Calculated properties

•In≡P2O dangling bond with an added Cl, near the HfO2/InP(001) interface with In termination, in InP, 1.0 Å from the lower cation-terminated InP(001)/HfO2 interface (no. 2)
functional: HISS
remark: one site in one model; the site was built around H, so may be tight; a lower structure may be missing; the passivant also bonds to other atoms; not checked against measurements
energy of reaction for passivation, with the atomic chemical potential fixed by Cl2 molecules and EF at the centre of the InP band gap (negative if energy is released): -1.11 eV
passivation reaction energy (negative if exothermic) from HCl, releasing 1/2 H2, Fermi level at mid-gap of InP: -0.09 eV

Cl-decorated V_O near the interface between SiO2 and the polar GaN surfaces, interface 1 between GaN (Ga face, (0001)) and amorphous SiO2, 0.7 Å into the SiO2
functional: HISS
remark: one site in one model; not checked against measurements
energy of reaction for passivation, with the atomic chemical potential fixed by Cl2 molecules and EF at the centre of the GaN band gap (negative if energy is released): -2.92 eV
passivation reaction energy (negative if exothermic) from HCl, releasing 1/2 H2, Fermi level at mid-gap of GaN: -1.90 eV

ordinary bond between two Si atoms with extra Cl close to where SiO2 meets the (001) face of silicon (interface model 3), 1.6 Å from interface 1 on the Si side
functional: DFT-HSE06
remark: one site in one model; the passivant doesn't stay bonded at the defect; the defect moves or rebonds away from this site; its depth differs with its charge; not checked against measurements
energy change on passivation, with atoms exchanged with Cl2 molecules and the Fermi level at the centre of the silicon band gap (negative if energy is released): -0.10 eV
passivation energy with HCl, releasing 1/2 H2 (negative if exothermic, Fermi level at Si midgap): 0.88 eV